According to PBEsol, zirconium germanate [I4_1/amd, #141] has a hole effective mass (harmonic mean over directions) of 2.347 m_0, a G_VRH of 84.72 GPa, an aggregate Young's modulus Y (VRH) of 223.4 GPa, an elastic stiffness coefficient c11 of 356.2 GPa, an elastic stiffness coefficient c12 of 79.51 GPa and an elastic stiffness coefficient c13 of 141.4 GPa.
At the PBEsol level, Ca6S5 [C2/m, #12] (remark: doubtful: the gap is so narrow that the bands may be inverted) shows a hole effective mass (harmonic mean over directions) of 1.902 m_0.
At the MGGAC level, Ge4N4SO [Cm] (remark: doubtful) shows a hole effective mass (harmonic mean over directions) of 2.065 m_0.
According to LDA, β-CuCNS [R3m] has a hole effective mass (harmonic mean over directions) of 0.689 m_0.
At the PBEsol level, Cs2BiSbS4 [R3m, #160] (1 + 1 superlattice) shows a hole effective mass (harmonic mean over directions) of 2.102 m_0.
According to HLE17, AgPO2 [Pm, #6] has a hole effective mass (harmonic mean over directions) of 0.731 m_0.
According to HSE06, Cs2CAs2 [C2/m, #12] (remark: doubtful) has a hole effective mass (harmonic mean over directions) of 1.085 m_0.
According to MGGAC, KInO2 [P63/mmc] (remark: doubtful) has a hole effective mass (harmonic mean over directions) of 1.814 m_0.
According to r²SCAN, SrCaMgH6 [P3m1] (1 + 1 superlattice) has a hole effective mass (harmonic mean over directions) of 0.490 m_0.
In experiments on ScAlO3 (perovskite, Pnma), the shear modulus is 140 GPa (isotropic aggregate value). According to PBEsol, scandium aluminate [Pm-3m, #221] has a hole effective mass (harmonic mean over directions) of 0.629 m_0, a G_VRH of 139.1 GPa, an aggregate Young's modulus Y (VRH) of 343.6 GPa, an elastic stiffness coefficient c11 of 421.8 GPa, an elastic stiffness coefficient c12 of 113.9 GPa and an elastic stiffness coefficient c44 of 129.9 GPa.
According to MS-B86bl, NbCoSi [F-43m, #216] has a hole effective mass (harmonic mean over directions) of 0.564 m_0.
According to r²SCAN, Zn2Cd2SeTe3 [R3m] (2 + 2 superlattice) has a hole effective mass (harmonic mean over directions) of 0.261 m_0 and a median of the energy distribution of optical transitions of 4.936 eV.
At the PBEsol level, Th2SnPbS6 [Pm, #6] (1 + 1 superlattice) shows a hole effective mass (harmonic mean over directions) of 0.732 m_0.
According to WC, Li2MnBr2Cl2 [Pmm2, #25] (2 + 2 superlattice) has a hole effective mass (harmonic mean over directions) of 2.074 m_0, a maximum atom-resolved spin moment of 4.308 Bohr magnetons, a magneto-crystalline anisotropy energy per atom (positive values indicate an easy axis) of -0.010 meV/atom, a magnetocrystalline anisotropy energy per unit volume (positive values favor an easy axis) of -0.075 MJ/m³ and a μ_orb of the most magnetic element of 0.010 Bohr magnetons.
At the r²SCAN level, AuAlS2 [P3m1, #156] shows a hole effective mass (harmonic mean over directions) of 0.571 m_0.
At the LDA level, LiNbFePb [F-43m] shows a hole effective mass (harmonic mean over directions) of 0.928 m_0.